{"compound": "the gas-phase ion-pair formation e⁻ + YCl3(thf) → YCl3⁻ + THF⁺ + e⁻", "system": "thf: tetrahydrofuran", "method": "ωB97M-V//ωB97X-D3(BJ)", "remark": "not checked against measurements", "thermochemical threshold at 0 K [eV]": 9.37}
{"compound": "ordered Hf0.5Zr0.5O2", "space_group": "#7", "system": "Rh substituting for Hf (RhHf), net spin moment: 2 μB for charge +1, 1 μB for charge 0", "method": "hybrid DFT (HSE06)", "remark": "the host also self-traps holes; such barriers missed their lab check, and real ones can be far lower", "Eb (Marcus), hole capture, q = 0 [eV]": 0.01}
{"compound": "wurtzite AlN with Li on 12.5% of the cation sites and Ta on 12.5% of the cation sites", "system": "stress-free, one quasi-random Al36Li6Ta6N48 cell, uniform polarization reversal through the layered hexagonal structure", "method": "r2SCAN+rVV10", "remark": "this method missed its lab check; real films switch at far lower fields", "intrinsic coercive field from max. dE/dP along the path, forward switching [MV/cm]": 11.5, "Ec,int from the path's maximum slope, backward direction [MV/cm]": 19.4}
{"compound": "Cl-for-Al substitution at the Σ5 (310)[001] symmetric tilt grain boundary in IrAl of CsCl type", "system": "solute swapped for an Al atom 1.3 Å from the plane of the boundary, one per 0.85 nm² of boundary area", "method": "DFT (r2SCAN)", "remark": "not checked against measurements", "energy of the segregated solute minus that of the solute on a substitutional site in bulk IrAl [eV]": -1.34}
{"compound": "wurtzite aluminum nitride", "space_group": "#186", "system": "Ga substituting for Al neighboring a N vacancy (GaAl–VN), net spin moment: 1 μB for charge +2, 0 μB for charge +1", "method": "DD-r2SCAN", "remark": "such barriers missed their lab check, and real ones can be far lower", "classical hole capture barrier at charge +1 from the configuration coordinate diagram [eV]": 0.03, "Eb (Marcus), hole capture, q = +1 [eV]": 0.01}
{"compound": "non-crystalline In-Ga oxide of metal composition In:Ga = 1:1", "system": "pristine structure from quench run 5", "method": "r2SCAN ΔSCF", "remark": "such values missed their lab check; a learned potential made the glass", "shift in the average binding-energy separation (O 1s minus In 3d) with respect to crystalline In2O3 [eV]": 0.12, "change in the site-averaged binding-energy spacing ΔEB(O 1s − Ga 2p) on going from crystalline β-Ga2O3 to the sample [eV]": -0.45}
{"compound": "c-boron nitride", "system": "S substituting for N neighboring interstitial H (S_N–H_i), charge 0, atom: S with 4 B at 1.77 to 2.00 Å, part of the defect", "method": "PBEsol ΔSCF on r2SCAN geometries", "remark": "such values missed their lab check, which had only other elements", "ΔEB(S 2p) relative to S_N (q = +1) [eV]": -1.65}
{"compound": "a-InGaZnO4 (6.9 OH/nm²)", "system": "band of the O-H stretch of hydrogen-bonded OH bonded to Ga and In (one mode per cell) at the reacting site before the step O-ZrCl3* + H2O → O-ZrCl2(OH)* + HCl (earlier: ZrCl4 binds at O-H and loses Cl as HCl), 1.2 nm² per periodic cell", "method": "DFT (PBEsol)", "remark": "not checked against measurements; one small patch, and a learned potential made the glass; other bonds also changed, which the equation doesn't show", "IIR per cell (E ⊥ surface) [km/mol]": 14}
{"compound": "intermediate species in the vapor-phase oxidative addition Ru(CH2CHCHCH2)(CO)2 + CH4 → RuH(CH2CHCHCH2)(CH3)(CO)2", "system": "singlet, with both the reactant and the product bonds", "method": "r2SCAN-D4//ωB97X-D3(BJ)", "remark": "not checked against measurements", "enthalpy change from the free reactants at 298 K [kJ/mol]": -24.1}
{"compound": "Ta2N", "space_group": "P-31m", "system": "Ar trapped at a vacancy of N, the lowest of the inequivalent N sites, Ar next to 4 Ta and 2 N, host Ta displaced off the lattice sites", "method": "DFT (r2SCAN)", "smallest ħω of the three localized Ar modes in a rigid host lattice [meV]": 24, "intermediate ħω of the three localized Ar modes in a rigid host lattice [meV]": 26, "highest of the three localised-mode energies of argon (frozen host) [meV]": 52}
{"compound": "polar Pca2₁ Hf0.5Zr0.5O2 with cation-site fractions of 9.38% Sc and 9.38% V", "system": "stress-free, single Hf13Zr13Sc3V3O64 special quasirandom structure, lowest-barrier path found without constraints for polarization reversal in 32 formula units", "method": "DFT (r2SCAN)", "remark": "not checked against measurements", "energy barrier to polarisation reversal, ΔEb [meV per formula unit]": 11.3}
{"compound": "gaseous MoCl5(NHMe2)", "system": "name: pentachloro(dimethylamine)molybdenum", "method": "G0W0@ωB97X-D3(BJ)//ωB97X-D3(BJ)", "remark": "not checked against measurements", "binding energy of occupied level 1, counted from the highest, with levels of like energy grouped [eV]": 9.0, "binding energy of occupied level 2, counted from the highest, with levels of like energy grouped [eV]": 10.3, "binding energy of occupied level 3, counted from the highest, with levels of like energy grouped [eV]": 10.6, "binding energy of occupied level 4, counted from the highest, with levels of like energy grouped [eV]": 11.0, "binding energy of occupied level 5, counted from the highest, with levels of like energy grouped [eV]": 11.1, "binding energy of occupied level 6, counted from the highest, with levels of like energy grouped [eV]": 11.2}
{"compound": "amorphous form of In2O3", "system": "In atom (bonded to 6 O at 2.08 to 2.33 Å), pristine structure from quench run 6", "method": "r2SCAN with semicore states", "remark": "such values missed their lab check, which had only other elements; a learned potential made the glass", "indium-115 quadrupolar coupling C_Q [MHz]": -207}
{"compound": "non-crystalline Ga-Zn oxide of metal composition Ga:Zn = 1:5", "system": "O atom (bonded to 4 Zn; 3.09 Å from the defect) at an O vacancy (charge 0; the missing O was bonded to 4 Zn; nearest metals Zn at 1.6 Å, Zn at 1.7 Å, Zn at 1.7 Å, Zn at 2.0 Å and Zn at 3.1 Å)", "method": "HSE06 on r2SCAN geometries", "remark": "such values missed their lab check; a learned potential made the glass", "NQCC C_Q for ¹⁷O [MHz]": 1.74}
{"compound": "Sn_Zn defect near the interface between amorphous Al2O3 and the amorphous InGaZn4O7 beneath it", "system": "2.7 Å deep in the a-InGaZn4O7 layer measured from interface 2, bonded to 4 O", "method": "DFT (r2SCAN)", "remark": "one site in one model; not converged with the cell's size; the same calculation in HSE06 missed its lab check", "effective correlation energy U for defect charge q = +1 [eV]": -1.41}
{"compound": "ZB gallium arsenide", "system": "S substituting for As neighboring a Ga vacancy (SAs–VGa), charge -1, spin 1/2, about Cs symmetry, nucleus: Ga with 4 As at 2.44 to 2.47 Å, 2.44 Å from the atom with the most spin, mean of 2 alike", "method": "hybrid DFT (HSE06)", "net spin within the atom's Voronoi cell [electrons]": 0.007, "site-projected net spin of s character (PAW sphere) [electrons]": -0.002, "p contribution to the site's PAW-sphere spin magnetisation [electrons]": 0.001, "atomic d spin population ρd (PAW sphere) [electrons]": 0.005}
{"compound": "β-Si3N4(0001) with 6.0 NH2/nm² and 6.0 NH/nm²", "system": "band of the antisymmetric N-B stretch of BH2 bonded to B and N (2 modes per cell) at the reacting site after the step N-H* + B2H6 → N-B2H5* + H2, 1.5 nm² per periodic cell", "method": "rev-vdW-DF2", "remark": "not checked against measurements; the product may have lower forms", "IIR per cell (E ⊥ surface) [km/mol]": 20}
{"compound": "amorphous In-Ga oxide (In:Ga = 1:2)", "system": "In atom (neighbours O at 2.07, 2.08, 2.11, 2.12 and 2.26 Å; nearest metal Ga at 3.02 Å; 2.19 Å from the defect) at an O vacancy (charge +2; the missing O was bonded to 2 In and 1 Ga; nearest metals Ga at 2.1 Å, In at 2.2 Å, In at 2.4 Å, Ga at 2.9 Å and Ga at 3.4 Å)", "method": "DFT (r2SCAN)", "remark": "not checked against measurements; a learned potential made the glass; without the cell's charged background, about 0.2 eV higher per unit of positive charge; with the core hole its sign may differ", "initial-state In 1s core-level binding energy shift relative to the In average in the defect-free film [eV]": -0.07, "initial-state In 1s core-level binding energy shift relative to the same atom in the defect-free structure [eV]": 0.39}
{"compound": "NbAl3 (niobium trialuminide)", "space_group": "#139", "system": "Cu substituting for Al (CuAl), most favorable crystallographically distinct site, rich conditions limited only by the pure elements or spontaneous vacancies, no other intermetallics or compounds included", "method": "RPBE on r2SCAN geometries", "remark": "not checked against measurements", "heat of solution of bulk copper at the Nb-rich limit [eV]": -0.04, "heat of solution of bulk copper at the Al-rich limit [eV]": 0.52}
{"compound": "NH2O⁻-induced rupture of the Si–H bond of SiH3-H in aqueous media", "system": "associative attack at 1 molar etchant, with 3 more water molecules included explicitly", "method": "ωB97M-V/SMD//B3LYP-D4", "remark": "this method missed its lab check", "ΔGRC relative to isolated reactants (T = 25 °C) [kJ/mol]": 25.3, "Gibbs free energy of the first transition state (Si-O bond formation and H transfer) relative to the separated reactants at 25 °C [kJ/mol]": 39.1, "G_rel of the intermediate (adduct, 25 °C, separated reactants as reference) [kJ/mol]": 5.9, "Gibbs free energy of TS2 (Si–H bond cleavage with H transfer) relative to the separated reactants at 25 °C [kJ/mol]": 68.2, "G_rel of the product complex (25 °C, reference: infinitely separated reactants) [kJ/mol]": -66.2}
{"compound": "diamond-cubic Ge", "space_group": "Fd-3m", "system": "Mg on Ge's site, at the measured lattice, charge -1, spin 1/2, about Cs symmetry, nucleus: Ge with 4 Ge at 2.42 to 2.45 Å, 2.42 Å from the atom with the most spin", "method": "PBEsol on HSE06 geometries", "remark": "not fully relaxed; probably depends on the cell's size; sensitive to the k-mesh; the isotropic part lacks core polarization", "isotropic ⁷³Ge hyperfine constant [MHz]": 0.63, "⁷³Ge anisotropic hf coupling A_aniso (A∥ = A_iso + 2A_aniso) [MHz]": -0.69}
{"compound": "gaseous HfF2", "system": "name: hafnium difluoride", "method": "binary-encounter-Bethe (BEB) theory on G0W0 levels//ωB97X-D3(BJ)", "remark": "not checked against measurements; the spin-orbit correction may lower a closed shell slightly too much", "electron-impact total ionization cross section (TICS) at 8 eV [Å²]": 0.0845, "electron-impact total ionization cross section (TICS) at 10 eV [Å²]": 0.787, "electron-impact total ionization cross section (TICS) at 12 eV [Å²]": 1.40, "electron-impact total ionization cross section (TICS) at 15 eV [Å²]": 2.09, "electron-impact total ionization cross section (TICS) at 20 eV [Å²]": 3.49, "electron-impact total ionization cross section (TICS) at 30 eV [Å²]": 5.30}
{"compound": "non-crystalline Ga-Zn oxide of metal composition Ga:Zn = 2:1", "system": "O atom (bonded to 2 Ga and 1 Zn; 2.46 Å from the defect) at interstitial H (charge +1; as a hydroxyl; nearest metals Ga at 2.3 Å, Zn at 2.4 Å, Ga at 2.5 Å, Ga at 2.5 Å and Zn at 2.6 Å)", "method": "HSE06 on r2SCAN geometries", "remark": "such values missed their lab check; a learned potential made the glass", "NQCC C_Q for ¹⁷O [MHz]": 5.53}
{"compound": "V2AlC", "space_group": "P63/mmc", "system": "Re migration by the interstitial mechanism", "method": "DFT (r2SCAN)", "remark": "not checked against measurements", "barrier to migration parallel to the (001) plane [eV]": 0.77, "upper limit on the migration energy for diffusion in all three dimensions [eV]": 5.06, "highest saddle-point energy along the Re diffusion path relative to bulk Re [eV]": 4.89}